Calculated properties

r²SCAN gives NbAl3 (I4/mmm) (D022 structure, in tension along [100], other stresses relaxed) a dilatation at 1% applied strain in tension of 0.5 %, a dilatation at 2.5% applied strain in tension of 1.4 %, a dilatation at 5% applied strain in tension of 2.9 %, a dilatation at 7.5% applied strain in tension of 4.4 %, a dilatation at 10% applied strain in tension of 6.0 % and a dilatation at 12.5% applied strain in tension of 7.6 %.

a mean-field microkinetic model on RPBE//rev-vdW-DF2 (worse than guessing on published processes) gives thermal ALD of Ir on Ir(211) from Ir(EtCp)(chd), then CH3OH (doses: 10 Pa for 2 s then 100 Pa for 10 s, with 5 s purges, chd: 1,3-cyclohexadiene) (remark: this model missed its lab check; every site acts as a step edge in the model; the precursor already loosens a ligand as it lands; the model has no sink for the precursor's carbon, so any that stays limits growth; unlimited, CVD-like growth from an endless supply of gas, with solid C favoured) a net Ir loading per cycle at T = 200 °C of 12 atoms/nm².

r2SCAN on r2SCAN+rVV10 geometries gives an F atom (bonded to Mo, and to Ga of the surface; F-Mo 2.11 Å, F-surface Ga 2.04 Å; one of 2 alike) of intact adsorbed MoF6 on clean GaN(10-10) slab (adsorbate coverage of 1.01 per nm²) an initial-state Bader charge of F (no core hole) of -0.71 e, a Bader charge of F with the core hole (hole charge included) of -0.03 e and an increase in the adsorbate's Bader electron population with the core hole (an overestimate of the charge transfer) of 0.26.

r2SCAN ΔSCF gives Si on Ge's site next to Si on Ge's site in rutile GeO2 (P42/mnm) (charge 0, atom: O with 2 Si at 1.81 to 1.88 Å and 1 Ge at 1.90 Å, 1.8 Å from the defect) (remark: such values missed their lab check) an O 1s core-level shift (CLS) referenced to the ideal bulk crystal of 0.04 eV, an initial-state component of the oxygen 1s XPS chemical shift, referenced to the defect-free host of -0.18 eV and a screening contribution to the O 1s binding-energy shift with respect to the pristine crystal of 0.22 eV.